Compound & Symmetry & Theory & Remark & Result \\
\hline
Li$_{2}$CaSn$_{2}$Te$_{4}$ & No. 166 & r2SCAN meta-GGA & with spin-orbit coupling & decomposition energy (negative if stable) 52 meV/atom \\
ZnI$_{2}$ & No. 1 & r²SCAN+rVV10 & - & decomposition energy (negative if stable) 31 meV/atom \\
ordered Cd$_{1.5}$Zn$_{3.5}$Cl$_{8}$ & No. 6 & r²SCAN+rVV10 & - & decomposition energy (negative if stable) 34 meV/atom \\
Ga$_{12}$SbAs$_{2}$P$_{9}$ & No. 8 & r²SCAN+rVV10 & - & decomposition energy (negative if stable) 32 meV/atom \\
Zn$_{47}$Cr$_{15}$Zr$_{2}$N$_{64}$ & No. 8 & r2SCAN meta-GGA & - & decomposition energy (negative if stable) 17 meV/atom \\
Y$_{2}$Be$_{2}$SiO$_{7}$ & No. 4 & r2SCAN meta-GGA & - & decomposition energy (negative if stable) 34 meV/atom \\
Ti(SO$_{4}$)(OH)$_{2}$ & No. 14 & r2SCAN meta-GGA & - & decomposition energy (negative if stable) 49 meV/atom \\
SrNb$_{2}$O$_{4}$ & No. 59 & r2SCAN meta-GGA & - & decomposition energy (negative if stable) -26 meV/atom \\
FeAlSi & No. 43 & r2SCAN meta-GGA & - & decomposition energy (negative if stable) 116 meV/atom; density of states at the Fermi energy 0.20 per eV per atom \\
Ir$_{3}$Sb$_{3}$Te$_{8}$ & No. 63 & r2SCAN meta-GGA & - & decomposition energy (negative if stable) 82 meV/atom; density of states at the Fermi energy 0.22 per eV per atom \\
Sn$_{7}$Nb$_{12}$O$_{44}$ & No. 2 & r2SCAN meta-GGA & - & decomposition energy (negative if stable) 26 meV/atom \\
Pd$_{9}$Au$_{2}$Hg$_{2}$InSb$_{2}$ & No. 65 & r2SCAN meta-GGA & - & decomposition energy (negative if stable) 34 meV/atom \\
Sr4Th8Sn3Bi4Sb5 & P3m1 & r²SCAN+rVV10 & - & decomposition energy (negative if stable) 17 meV/atom; density of states at the Fermi energy 0.20 per eV per atom \\
Ni$_{3}$Ge$_{2}$Si & No. 14 & r2SCAN meta-GGA & - & decomposition energy (negative if stable) 21 meV/atom; crystal binding energy relative to isolated atoms 4.73 eV per atom \\
CsSc$_{16}$Hf$_{12}$B$_{6}$S$_{24}$ & No. 10 & r²SCAN+rVV10 & - & decomposition energy (negative if stable) 30 meV/atom; density of states at the Fermi energy 0.36 per eV per atom \\
Na$_{4}$Mg$_{2}$Al$_{20}$O$_{33}$F$_{2}$ & No. 166 & r2SCAN meta-GGA & - & decomposition energy (negative if stable) 22 meV/atom \\
Ca$_{2}$Cu$_{6}$Pt$_{7}$AuO$_{24}$ & No. 2 & r²SCAN+U & - & decomposition energy (negative if stable) 56 meV/atom \\
Be$_{4}$BPS$_{4}$ & No. 160 & r2SCAN meta-GGA & - & decomposition energy (negative if stable) 85 meV/atom; crystal binding energy relative to isolated atoms 4.65 eV per atom \\
BiInO$_{3}$ & No. 33 & r2SCAN meta-GGA & with spin-orbit coupling & decomposition energy (negative if stable) 33 meV/atom \\
BaSrZrNbO6 & R-3 & r2SCAN meta-GGA & - & decomposition energy (negative if stable) 106 meV/atom \\
CsLaTaNbO$_{7}$ & No. 8 & r2SCAN meta-GGA & - & decomposition energy (negative if stable) 0 meV/atom \\
MnFeVSb$_{2}$(PO$_{4}$)$_{6}$ & No. 146 & r²SCAN+U & - & decomposition energy (negative if stable) 22 meV/atom \\
Zr$_{2}$N$_{2}$Po & No. 11 & r²SCAN+rVV10 & - & decomposition energy (negative if stable) 48 meV/atom \\
Eu$_{3}$GaO & No. 140 & r2SCAN meta-GGA & - & decomposition energy (negative if stable) -13 meV/atom \\